Simulation summary

We ran harmonic transition-state theory on rev-vdW-DF2 on the loss of one H atom from adsorbed (CH3)2NNH2 to the Rh(111) surface, leaving CH3N(CH2)NH2* and H* (remark: this method missed its lab check on barriers) and found that its log10(kf/s⁻¹) at 200 °C is 6.5, its log10(kf/s⁻¹) at 300 °C is 7.6, its log10(kf/s⁻¹) at 400 °C is 8.3, its lg(k_rev/s⁻¹) at 300 °C, site-normalised, unit coverages is 4.8 and its log10 of the reactive sticking coefficient at 300 °C is 0.0.
We ran r²SCAN + Kubo-Greenwood on PBEsol geometries on a random distribution of silicon vacancies in NbSi2 in P6222, hexagonal (12.2 defects per 100 lattice sites, i.e. 18% of the Si sublattice, static lattice, directionally averaged) (remark: not checked against measurements; many defects may have changed form on relaxing; not fully relaxed) and found that its residual electrical resistivity is 202 μΩ cm and its residual resistivity per unit defect concentration is 17 μΩ cm per % of sites.